Calculated properties

Compound & Space group & Case & Theory & Computed band gap [eV] \\
\hline
hexagonal La₂AuZnSi₂(112̄0) slab & P6̄m2 & 10.6 Å thick layer & LDA (VWN) & 0.00 \\
HfTi2GeO8 & Immm & - & HISS & 4.30 \\
tetragonal TaPd₉InGa & I4/mmm & - & hybrid DFT (HSE06) & 0.00 \\
Cu₅Sb & - & thin film exposing the (010) face, ~8 Å thick, outermost Sb replaced by As & HISS & 0.00 \\
Pd4BiAs3 & Imm2 & - & HSE12s & 0.00 \\
tetragonal Nb₂Si & I4/mcm & - & HSE12s & 0.00 \\
monoclinic diindium pentatelluride (In₂Te₅) & C2/m & - & r2SCAN+D3(BJ) & 0.84 \\
orthorhombic Ag₂GeSSe₂(010) slab & Cmc2₁ & 7.1 Å thick layer & r2SCAN+rVV10 & 1.33 \\